Computed values

Q: What does GGA-PBEsol give for Ag3TlGa2Te6 in I-4?
A: The bulk modulus K is 46 GPa.

Task: estimate the SCAN result for pyrite-type plumbic oxide (+3% uniaxial deformation along [111], cell otherwise fixed).
Answer: computed bandgap energy 0.00 eV
Experiment gives unstrained PbO2 (β, P42/mnm) an optical gap of 1.7 eV.